Computed values

## pristine Co(0001), surface Co atom (bonded to 9 Co, and to Cl of the adsorbate; 0.1 Å above the adsorbate-free surface's top heavy atom; one of 6 alike) beside reacted MoCl5 (split into Cl4Mo (on Co) and Cl (on Co)), areal coverage of 1.19 per square nanometer
r²SCAN+rVV10 results
remark: other products may be lower
shortest bond length Co-Co: 2.42 Å
longest bond length Co-Co: 2.53 Å
bond length Co-Cl (to the adsorbate): 2.43 Å